Computed values

Compound & Symmetry & Case & Method & Result \\
\hline
TaNbN2 & Pmma & neutral N vacancy (next to 2 Nb and 4 Ta), 32-atom cell & r2SCAN & density of electronic states g(E) within roughly 0.4 eV on either side of the Fermi level 0.226 states/eV per atom \\
orthorhombic CoWP & Pnma, #62 & - & PBE & density of electronic states g(E) within roughly 0.4 eV on either side of the Fermi level 0.617 states/eV per atom \\
orthorhombic WMoIrCoCu$_4$ & Amm2, #38 & - & PBEsol & density of electronic states g(E) within roughly 0.4 eV on either side of the Fermi level 0.901 states/eV per atom; ΔH$_{mix}$ relative to WMoIrCo$_5$ (Amm2) and WMoIrCu$_5$ (Amm2) 38.00 meV atom⁻¹ \\
WNiSi & Amm2 & Au substituting for Ni (next to 6 Si), 25% Au & vdW-DF-cx & density of electronic states g(E) within roughly 0.4 eV on either side of the Fermi level 0.619 states/eV per atom \\